DFT results

Crystal; Symmetry; Case; Functional; Calculated band gap [eV]
cubic O4SiTi; #216; -; TASK; 5.1
orthorhombic Ba2F6Pb; #71; -; HSE06 hybrid DFT; 6.3
KNO3-III; -; -; GW (G0W0@PBE); 7.1
CoCuPt8; Cmmm; -; HSEsol; 0.0
tetragonal GaMg2Ti; #123; -; DFT (PBEsol); 0.0
tetragonal Se3Sr; #113; -; TASK; 1.8
monoclinic As2YZr; #12; -; HSE06 hybrid DFT; 0.0
orthorhombic VW; #38; lattice fixed to that of TiW; HSE06 hybrid DFT; 0.0